Computed values

CdO [Fm-3m], S substituting for O, 1 in 16 / hybrid DFT (HSE06) / substitutional energy 1.66 eV
hexagonal VMo2NbSe8 [No. 187], point defect P_Se (site 4 of 4), 1 in every 24 substituted / HSE06+D3(BJ) (remark: doubtful) / substitutional energy 1.53 eV
orthorhombic FeCo4Ni3B4 [No. 38], point defect Ru_Co (next to 4 B, 2 Co and 9 Ni), 1 in every 12 substituted / DFT (r2SCAN) / substitutional energy 0.50 eV
Zr3TiN4 [I4/mmm], O substituting for N (next to 1 Ti and 5 Zr), 1 in 16 / hybrid DFT (HSE06) / substitutional energy -1.44 eV
monoclinic ScSi2 [No. 15], point defect W_Sc, 1 in every 16 substituted / MS-B86bl (remark: doubtful: it includes the strain energy of another functional's geometry) / substitutional energy 1.12 eV
LiBr [P42/mnm], S substituting for Br, 1 in 16 / PBEsol+D3(BJ) (remark: doubtful: it includes the strain energy of another functional's geometry) / substitutional energy 3.03 eV
rhombohedral MnZnTi2O6 [No. 146], point defect Cd_Zn, 1 in every 4 substituted / hybrid DFT (HSE06) (remark: doubtful: it includes the strain energy of another functional's geometry) / substitutional energy 0.85 eV
γ-Ti3O5 [C2/c], B substituting for O (site 1 of 3), 1 in 20 / DFT (PBEsol) / substitutional energy 6.50 eV
rhombohedral NbMo7 [No. 166], point defect Sc_Nb, 1 in every 4 substituted / r²SCAN+SOC (remark: doubtful: it includes the strain energy of another functional's geometry) / substitutional energy 0.43 eV
tetragonal CeIrGe3 [No. 107], point defect Si_Ge (4-fold site), 1 in every 15 substituted / DFT (PBEsol) / substitutional energy -0.29 eV
orthorhombic CrAl2 [No. 63], point defect Sn_Al (next to 8 Al and 6 Cr), 1 in every 32 substituted / DFT (r2SCAN) / substitutional energy 1.35 eV
NbTe3, point defect Ta_Nb in a sheet, 1 in every 8 substituted / PET-OMat-S (machine-learned potential) / substitutional energy 0.35 eV
rhombohedral Ti3Ni4 [No. 148], point defect Na_Ni (14-fold site), 1 in every 16 substituted / DFT (r2SCAN) / substitutional energy 2.70 eV
cubic Ta3Co [No. 223], point defect Mn_Ta, 1 in every 24 substituted / DFT (r2SCAN) (remark: doubtful) / substitutional energy 0.26 eV
monoclinic ordered KTa0.5Nb0.5O3 [No. 8], point defect Zr_Nb, 1 in every 4 substituted / N12 (remark: doubtful: it includes the strain energy of another functional's geometry) / substitutional energy 0.35 eV
MoMnNi14 [P4/mmm], Co substituting for Ni (site 1 of 5), 1 in 28 / MACE-MPA-0 (machine-learned potential) / substitutional energy 0.00 eV
hexagonal Sc2ZrAl6 [No. 191], point defect Ti_Zr, 1 in every 6 substituted / DFT (r2SCAN) / substitutional energy 0.62 eV
HfMnIr2 [Fm-3m], Rh substituting for Ir, 1 in 16 / DFT (PBEsol) / substitutional energy -0.16 eV
hexagonal Rh2Al5 [No. 194], point defect Zn_Rh (12-fold site), 1 in every 8 substituted / r²SCAN-L (remark: doubtful: it includes the strain energy of another functional's geometry) / substitutional energy 3.37 eV
tetragonal Pd5SnSe [No. 123], point defect Pb_Sn, 1 in every 4 substituted / SevenNet-0 (machine-learned potential) / substitutional energy 0.87 eV
famatinite-type In0.25Ga0.75P, point defect Ge_In, 1 in every 4 substituted / MACE-MPA-0 (machine-learned potential) / substitutional energy 0.84 eV
hexagonal Sc5Si3 [No. 193], point defect Mo_Sc (15-fold site), 1 in every 20 substituted / DFT (r2SCAN) / substitutional energy 1.47 eV
tetragonal AgIn3Sb2Te2 [No. 115], point defect Cd_In (next to 2 Sb and 2 Te), 1 in every 12 substituted / DFT (r2SCAN) / substitutional energy 0.41 eV
rhombohedral graphite (C) [R-3m], Li substituting for C, 1 in 64 / TM (remark: doubtful: it includes the strain energy of another functional's geometry) / substitutional energy 6.70 eV